{"compound": "RbCrF6", "space_group": "R-3", "system": "biaxially strained by -3.6% in the (0001) plane", "method": "HSEsol", "atomic volume [A^3/atom]": 14.6}
{"compound": "SnPbGe7Si", "space_group": "Cm", "method": "GGA-PBEsol", "atomic volume [A^3/atom]": 25.1}